First-principles data

Si(110), with one H on each top Si atom, etch step H2O2(g) → H2O (near the surface, with no covalent bond to it) + O (on the site's own Si and its neighbour Si), with the surface's Si-Si parted (the first reaction of H2O2 near the Si-Si back bond of (*Si)(*SiH)2Si(OH)), 1.25 nm² cell
functional: r2SCAN+rVV10
O-O distance at the transition state (a bond that the reaction breaks): 1.70 Å
lower bound on the transition state's imaginary frequency: 343 cm-1

h-BN (P63/mmc), interstitial Ti
functional: r2SCAN+rVV10 with HSE06 band edges
remark: a lower state may be missing; less sure for a partly filled d or f shell; an unsure finite-size correction; the host's gap may be too narrow
transition level above valence band (+2/+1): 1.46 eV
transition level below conduction band (+2/+1): 4.05 eV

AlTiN2 (I4_1/amd), H_i migration, tunnelling ignored, direction of most rapid transport, along the (001) planes
functional: PBEsol + harmonic transition-state theory on rescaled r2SCAN geometries and vibrations
remark: not checked against measurements; most of the impurity would be trapped at vacancies, so a measured diffusivity would be lower
log10 of the diffusivity in m²/s (100 °C): -9.2
log10 of the diffusivity in m²/s (400 °C): -8.1
log10 of the diffusivity in m²/s (800 °C): -7.6
activation energy of diffusion (Arrhenius slope at 400 °C): 0.19 eV
log10 of the diffusion prefactor D0 in m²/s (400 °C): -6.7

Ti substituting for Si at the coincidence interface of C54 TiSi2(001) with Ta-terminated WC-type TaN(0001), one antisite atom per 1.38 nm², matched at 7:19 surface cells, rotated by 4.2°, TaN strained by -1.2% and -1.8%, with a the shortest axis and c the longest
functional: r2SCAN
remark: not checked against measurements; an idealized interface, with no sites tried inside the TaN; the host has moments that may be an artifact; the conductor would break within itself first
free-surface segregation energy from a substitutional site in bulk TiSi2 (negative if bound) (antisite atom on the TiSi2 fracture surface): -1.62 eV

SiO2 (amorphous, 4.1 surface OH per nm²), C atom (in C2H5S; bonded to 3 H and C) of the adsorbed product of the step OH* + EtSH → SEt* + H2O, surface concentration Γ = 0.69 nm⁻²
functional: HSE06 ΔSCF on r2SCAN+rVV10 geometries
remark: not checked against measurements; one small patch, and a learned potential made the glass; the surface is metastable, as it has a lower form; the product may have lower forms
core-level C 1s binding-energy shift (relative to C bonded to 3 H and C in gaseous EtSH): -0.49 eV

O vacancy decorated with 2 H atoms near the amorphous HfO2/amorphous InGaZn4O7 interface, 0.9 Å deep in a-InGaZn4O7, measured from interface 2
functional: r2SCAN
remark: one site in one model; includes a wider rearrangement of the stack; not checked against measurements
passivation reaction energy (negative if exothermic) exchanging atoms with H2 molecules (Fermi level at mid-gap of amorphous InGaZn4O7): -3.23 eV

TaI5 + AlCl2 → TaI4 + AlCl2I reaction with all species adsorbed on Al-terminated Al3Ta(110)
functional: RPBE//rev-vdW-DF2
remark: this method puts whole depositions too far uphill
reaction energy (each species adsorbed separately): -1.56 eV

hydrogenated amorphous silicon carbide (SiC:H) with 42% H (modelled as Si40C44H60), one H2 molecule, at one cell's bottleneck, in a ring of 12 Si and 12 C atoms, centred 1.54 Å from the nearest atom of the undisturbed glass, closest contact H to H 1.50 Å
functional: r2SCAN+rVV10
remark: not checked against measurements; the glass is a bond-switching model
barrier to permeation (highest point of the easiest path through the glass, relative to the free gas): 0.84 eV
barrier to diffusion (highest point of the easiest path through the glass, relative to the lowest site): 0.87 eV
zero-point correction to the barrier to permeation: 0.12 eV

Si segregant at the Σ11 (113)[1-10] STGB in fcc Cu, solute concentration at the boundary of 1 atom/0.85 nm²
functional: r2SCAN
remark: this method missed its lab check
segregation energy from a substitutional site in bulk Cu (negative if bound) (most stable site): -0.08 eV

Si0.5Ge0.5(100)-(2×1), with one H on each dimer atom, surface Si atom (bonded to Si and 2 Ge, and to O of the adsorbate; level with the adsorbate-free surface's top heavy atom) beside reacted tBuCOOH (turned into C5H11O2 (with H from the slab, on Si)), coverage 0.82 per nm²
functional: PBEsol ΔSCF on r2SCAN+rVV10 geometries
remark: one random arrangement of the alloy; other products may be lower
core-level Si 2p3/2 binding energy (from the vacuum level of the adsorbate-free surface, calibrated to one measured line): 104.84 eV
core-level Si 2p3/2 binding-energy shift (relative to the substrate's own line): 0.76 eV

amorphous-phase InGaZnO4, H atom (neighbours Zn at 1.57 Å (which has 3 O), In at 2.25 Å (6 O); nearest O at 2.48 and 2.67 Å) at an O vacancy holding one H (charge +1; as H on metal; the missing O was bonded to 1 In, 1 Ga and 2 Zn; nearest metals Ga at 2.0 Å, Zn at 2.2 Å, Zn at 2.4 Å, In at 3.0 Å and Ga at 3.1 Å)
functional: r2SCAN
remark: such values missed their lab check, which had only other elements; a learned potential made the glass
quadrupole coupling C_Q of ²H: 0.071 MHz
field-gradient asymmetry η: 0.10

Mo2N (dimolybdenum nitride) (I4_1/amd), Al diffusion via vacancies, substitutional on the Mo site, paired with V_Mo
functional: HSE06 on r2SCAN geometries
remark: not checked against measurements; the host's order may not be its lowest; the perfect host can distort, which makes this less sure; activation energies built on it missed their lab check
upper bound on the migration barrier (in all three dimensions): 3.03 eV

adsorbed Al(N(CH3)3) fragment on the mixed Al–Ir-terminated (110) facet of IrAl
functional: RPBE//rev-vdW-DF2
remark: the same calculation in rev-vdW-DF2 missed its lab check
formation energy (against Al(s), CH4(g), NH3(g) and H2(g)): 1.49 eV

an adatom of Sb on free-standing monolayer InSe
functional: r2SCAN+rVV10
remark: the same atoms are lower as another defect; such values missed their lab check
transition level above valence band (0/-1): 1.34 eV
transition level below conduction band (0/-1): 0.74 eV
transition level relative to the vacuum level (0/-1): -4.93 eV

polar orthorhombic Hf0.5Zr0.5O2 (space group Pca2_1) with 6.25% of the cations replaced by Y and 6.25% by Ta, fully relaxed, one Hf14Zr14Y2Ta2O64 special quasirandom structure (SQS), single-domain, x_1 along the long axis and x_3 along P, with P referenced to fluorite
functional: PBEsol
remark: not checked against measurements
piezoelectric constant d33: -2.4 pm/V
piezoelectric constant d31: -2.7 pm/V
piezoelectric constant d32: -2.2 pm/V
piezoelectric constant d15: -2.8 pm/V
piezoelectric constant d24: 8.9 pm/V
piezoelectric constant d33,f of a clamped film (along c): -3.99 pm/V

reaction Ru(C2H5)Cp(CO)2* → Ru(C2H4)Cp(CO)2* + H* on Ru(10-15)
functional: harmonic transition-state theory on r2SCAN+rVV10//rev-vdW-DF2
remark: the same calculation in rev-vdW-DF2 missed its lab check on barriers
log10 of the forward rate constant in s⁻¹ (200 °C): 1.0
log10 of the forward rate constant in s⁻¹ (300 °C): 3.0
log10 of the forward rate constant in s⁻¹ (400 °C): 4.4
log10 of the backward rate constant in s⁻¹ (300 °C, per site at unit coverages): -14.5
log10 of the reaction probability per collision from the gas (300 °C): 0.0

gaseous BH2(OH2), name: aquadihydridoboron
functional: ωB97M-V without VV10//ωB97X-D3(BJ)
dipole moment: 4.40 D

amorphous multicomponent oxide with In, Ga and Zn cations in a mole ratio of 3:1:1, O atom (neighbours Ga at 2.01 Å (which has 5 O), In at 2.20 Å (5 O), In at 2.20 Å (5 O), In at 2.27 Å (5 O)), quenched, defect-free, sample ID 3, 1 eV broadening applied, energy calibrant: measured ZnO peak
functional: LAK with a full core hole on r2SCAN geometries
remark: such values missed their lab check; a learned potential made the glass
onset of the O K-edge absorption (where the cross-section reaches 0.25 Mb): 531.69 eV
centroid of the O K-edge absorption (over 528 to 548 eV): 538.51 eV
peak energy of the O K-edge absorption (1st of 3 peaks): 533.1 eV
peak energy of the O K-edge absorption (2nd of 3 peaks): 539.1 eV
peak energy of the O K-edge absorption (3rd of 3 peaks): 544.1 eV

gaseous SF5, name: sulfur pentafluoride
functional: B2GP-PLYP-D3(BJ)//ωB97X-D3(BJ)
adiabatic ionization energy: 9.70 eV
adiabatic electron affinity: 4.04 eV

isolated Na⁰–Sn⁰ atom pair, different orbitals for different spins, lowest state found
functional: scalar-relativistic ωB97M-V
remark: unlike r2SCAN's
net number of unpaired spins (1.1 Å apart): 1
net number of unpaired spins (1.2 Å apart): 1

CH3C(CH2)NH2 on the (0001) surface of cobalt
functional: rev-vdW-DF2
shortest bond from adsorbate C to surface Co: 1.99 Å
shortest bond from adsorbate N to surface Co: 2.06 Å
C-H bond length within the adsorbate: 1.14 Å
longest C-C bond length within the adsorbate: 1.51 Å
C-N bond length within the adsorbate: 1.47 Å

wurtzite Zn0.67Mg0.33O with uncompensated vacancies on 6.25% of the O sites, stress-free, one quasi-random Zn32Mg16O45 cell
functional: HSE06
remark: not checked against measurements
longitudinal sound speed along c at open circuit: 6.35 km/s

a-HfO2 with an OH site density of 6.7 sites/nm², reaction O-H* + MoCl5 → O-MoCl4* + HCl at a full inhibitor layer of acetylacetone (enol) (bound by Hacac + OH* → C5H7O2* + H2O; 3.3 per nm²), less one molecule per cell,, surface cell area 1.19 nm², p = 10 Pa
functional: transition-state theory on optB88-vdW//r2SCAN+rVV10
remark: not checked against measurements; one patch of a glass that a learned potential made; with estimated vibrations
log10 of the net rate per site in s⁻¹, ignoring competing reactions (250 °C): 2.1
log10 of the net rate per site in s⁻¹, ignoring competing reactions (400 °C): 1.5
log10 of the net rate per site in s⁻¹, ignoring competing reactions (550 °C): 1.1

clean W(110), MoCl5 adsorbed on a full inhibitor layer of 1,3-dimethylimidazol-2-ylidene (bound by IMe → C5H7N2* + ½ H2; 3.4 per nm²), surface cell area 1.48 nm², p = 10 Pa
functional: transition-state theory on rev-vdW-DF2//r2SCAN+rVV10
remark: not checked against measurements; with estimated vibrations
log10 of the equilibrium fractional coverage by the intact molecule, ignoring reactions (400 °C): 0.0